Q: What does r²SCAN give for CdTcO4I (C2/m)?
A: The 4d orbital population per Cd atom (occupied states) is 9.9, the barycentre of the filled part of the Cd 4d band referenced to the valence band edge Ev is -7.77 eV, the 4d orbital population per Tc atom (occupied states) is 4.2, the barycentre of the filled part of the Tc 4d band referenced to the valence band edge Ev is -6.27 eV, the 2p orbital population per O atom (occupied states) is 4.7 and the barycentre of the filled part of the O 2p band referenced to the valence band edge Ev is -4.03 eV.

Task: estimate the r2SCAN+U result for Ce3O9Th2 (No. 8).
Answer: 5d orbital population per Ce atom (occupied states) 1.3, centre of gravity of the occupied Ce 5d states with respect to the Fermi energy -4.50 eV, 4f orbital population per Ce atom (occupied states) 1.0, centre of gravity of the occupied Ce 4f states with respect to the Fermi energy -1.14 eV, 6d orbital population per Th atom (occupied states) 1.3 and centre of gravity of the occupied Th 6d states with respect to the Fermi energy -4.90 eV

Q: What does r²SCAN give for Au2CuPt3 (No. 164)?
A: The 5d orbital population per Pt atom (occupied states) is 9.1, the centre of gravity of the occupied Pt 5d states with respect to the Fermi energy is -2.97 eV, the 3d orbital population per Cu atom (occupied states) is 9.7, the centre of gravity of the occupied Cu 3d states with respect to the Fermi energy is -2.20 eV, the 5d orbital population per Au atom (occupied states) is 9.7 and the centre of gravity of the occupied Au 5d states with respect to the Fermi energy is -4.24 eV.

Q: What does r2SCAN+rVV10 give for Br5KMgZn (No. 15)?
A: The 3p orbital population per K atom (occupied states) is 6.0, the barycentre of the filled part of the K 3p band referenced to the valence band edge Ev is -11.79 eV, the 3d orbital population per Zn atom (occupied states) is 10, the barycentre of the filled part of the Zn 3d band referenced to the valence band edge Ev is -5.40 eV, the 4p orbital population per Br atom (occupied states) is 5.7 and the barycentre of the filled part of the Br 4p band referenced to the valence band edge Ev is -1.32 eV.

Q: What does r²SCAN give for AgAuBaIn (No. 160)?
A: The 5p orbital population per Ba atom (occupied states) is 6.0, the centre of gravity of the occupied Ba 5p states with respect to the Fermi energy is -14.14 eV, the 4d orbital population per Ag atom (occupied states) is 9.8, the centre of gravity of the occupied Ag 4d states with respect to the Fermi energy is -5.08 eV, the 5d orbital population per Au atom (occupied states) is 9.7 and the centre of gravity of the occupied Au 5d states with respect to the Fermi energy is -4.62 eV.

Q: What does r²SCAN give for LaMnSi2 (No. 63)?
A: The 5d orbital population per La atom (occupied states) is 2.3, the centre of gravity of the occupied La 5d states with respect to the Fermi energy is -2.80 eV, the 4f orbital population per La atom (occupied states) is 0.2, the centre of gravity of the occupied La 4f states with respect to the Fermi energy is -1.75 eV, the 3d orbital population per Mn atom (occupied states) is 5.6 and the centre of gravity of the occupied Mn 3d states with respect to the Fermi energy is -3.13 eV.

Task: estimate the r²SCAN result for Cd3La2Sn3 (No. 47).
Answer: 5d orbital population per La atom (occupied states) 2.7, centre of gravity of the occupied La 5d states with respect to the Fermi energy -2.16 eV, 4f orbital population per La atom (occupied states) 0.2, centre of gravity of the occupied La 4f states with respect to the Fermi energy -1.25 eV, 4d orbital population per Cd atom (occupied states) 9.9 and centre of gravity of the occupied Cd 4d states with respect to the Fermi energy -9.11 eV

Q: What does r²SCAN give for Lu3O7Ta (No. 2)?
A: The 2p orbital population per O atom (occupied states) is 4.9 and the barycentre of the filled part of the O 2p band referenced to the valence band edge Ev is -2.46 eV.